Simulation summary

Crystal & Symmetry & Theory & Result \\
\hline
Na2SO4 & Fd-3m, cubic & DFT-r2SCAN & maximum acousto-optic figure of merit M_2 for longitudinal waves 0.38 10⁻¹⁵ s³/kg; maximum Brillouin figure of merit n⁷p²/(ρv) 22.3 10⁻⁹ m² s/kg; pressure dependence of the mean index of refraction d⟨n⟩/dP 2.87 10⁻³ per GPa; maximum stress-optic coefficient 2.26 per TPa \\
Er3Ni2Ga4 & P-6, hexagonal & r²SCAN with the coupling to phonons & γ (r2SCAN, with SOC correction if any) 12.75 mJ/(mol K²) \\